orthorhombic perovskite MgGeO3
functional: PBEsol
lowest optical phonon at the zone centre (negative if imaginary): -67.77 cm⁻¹
mean electronic relative permittivity: 4.053
long-wavelength refractive index (mean over directions): 2.013
experimental value: MgGeO3 (phase not stated): refractive index = 1.741 (at 589 nm, least principal value)

RuSeTe (Pmn21)
functional: PET-OMAD-S (machine-learned potential)
lowest optical phonon at the zone centre (negative if imaginary): 102.2 cm⁻¹

RhCuAl4 (I422)
functional: PBE
lowest optical phonon at the zone centre (negative if imaginary): 136.1 cm⁻¹

GeSi2C2Sn (P3m1)
functional: PET-MAD-S 1.6 (machine-learned potential)
lowest optical phonon at the zone centre (negative if imaginary): 103.2 cm⁻¹

ordered MgSn0.5Si0.5N2 (I-4)
functional: PET-OMAD-S (machine-learned potential)
lowest optical phonon at the zone centre (negative if imaginary): 217.9 cm⁻¹

ZnGeCSe (R3m)
functional: PET-OMAD-S (machine-learned potential)
lowest optical phonon at the zone centre (negative if imaginary): 72.30 cm⁻¹

ordered W0.5Mo0.5N (P3m1)
functional: LDA
lowest optical phonon at the zone centre (negative if imaginary): 94.69 cm⁻¹

BiSbSeTe2 (P2/m)
functional: r2SCAN+D3(BJ)
lowest optical phonon at the zone centre (negative if imaginary): 40.66 cm⁻¹

Ta2NbSi6 (C222)
functional: PET-OMat-S (machine-learned potential)
lowest optical phonon at the zone centre (negative if imaginary): 113.9 cm⁻¹

ZrPbPBr (Pmn21)
functional: optB88-vdW
lowest optical phonon at the zone centre (negative if imaginary): 33.95 cm⁻¹

ordered Hf0.5Ti0.5N (P-6m2)
functional: PBEsol
lowest optical phonon at the zone centre (negative if imaginary): 189.1 cm⁻¹

TaNbN2 (P-3m1)
functional: MACE-MPA-0 (machine-learned potential)
lowest optical phonon at the zone centre (negative if imaginary): 128.4 cm⁻¹

ordered Ta0.5Nb0.5C (C2/m)
functional: PET-MAD-S 1.6 (machine-learned potential)
lowest optical phonon at the zone centre (negative if imaginary): 61.90 cm⁻¹

ordered Hf0.4Zr0.2Ti0.4N (Imm2)
functional: PET-OMat-S (machine-learned potential)
lowest optical phonon at the zone centre (negative if imaginary): 115.0 cm⁻¹

RuNiSi2 (Pmn21)
functional: PBE
lowest optical phonon at the zone centre (negative if imaginary): 119.2 cm⁻¹

YSc2AlN4 (R3m)
functional: PET-MAD-S 1.6 (machine-learned potential)
lowest optical phonon at the zone centre (negative if imaginary): 127.6 cm⁻¹

LaCeO2Te (I4mm)
functional: MACE-MPA-0 (machine-learned potential)
lowest optical phonon at the zone centre (negative if imaginary): 69.73 cm⁻¹

WPI (P6_3mc)
functional: PBE+D3(BJ)
lowest optical phonon at the zone centre (negative if imaginary): 41.55 cm⁻¹

W2MoSi6 (Fmmm)
functional: SevenNet-0 (machine-learned potential)
lowest optical phonon at the zone centre (negative if imaginary): 78.85 cm⁻¹

GaBP2 (P3m1)
functional: PBE
lowest optical phonon at the zone centre (negative if imaginary): 120.0 cm⁻¹

Ag2PdSn (Pmmn)
functional: PET-MAD-S 1.6 (machine-learned potential)
lowest optical phonon at the zone centre (negative if imaginary): 52.83 cm⁻¹

Fe2PtPd (Pmmm)
functional: EAM (force field)
lowest optical phonon at the zone centre (negative if imaginary): 81.71 cm⁻¹

Ti2PtPdSi2 (Pmn2_1)
functional: PBE
lowest optical phonon at the zone centre (negative if imaginary): 83.03 cm⁻¹

Mo3CrN4 (P-3m1)
functional: PBEsol
lowest optical phonon at the zone centre (negative if imaginary): 134.5 cm⁻¹